Computed values

TaGeSi [P3212], (0001) surface, 6.7 Å film by GGA-PBE (remark: doubtful) => density of states within about 0.2 eV of the Fermi energy 0.760 states/eV per atom
Nb-Zn compound NbZn<sub>3</sub>, film with its surfaces parallel to the (111) planes, about 9 Å thick by GGA-PBE => density of states within about 0.2 eV of the Fermi energy 0.700 states/eV per atom
3R-Nb<sub>2</sub>CS<sub>2</sub> by vdW-DF-C09 => density of states within about 0.2 eV of the Fermi energy 0.291 states/eV per atom
bcc W(110) surface, 4.5 Å film by GGA-PBEsol => density of states within about 0.2 eV of the Fermi energy 0.983 states/eV per atom
palladium sulfide Pd<sub>4</sub>S [P-42<sub>1</sub>c], (100) slab, 7.6 Å film by GGA-PBE => density of states within about 0.2 eV of the Fermi energy 0.670 states/eV per atom
corundum V2O3 [R-3c] by GGA-PBEsol (remark: doubtful) => density of states within about 0.2 eV of the Fermi energy 0.303 states/eV per atom, near-E<sub>F</sub> spin polarization 19.34 %
Fe2CoNi [P4/mmm], (110) surface, 6.2 Å film by GGA-PBE => density of states within about 0.2 eV of the Fermi energy 0.954 states/eV per atom, near-E<sub>F</sub> spin polarization -58.11 %, maximum spin magnetic moment on a single atom 2.930 μ_B
β-MoTe<sub>2</sub>, isolated sheet, 1 layer by LDA (remark: doubtful) => density of states within about 0.2 eV of the Fermi energy 0.254 states/eV per atom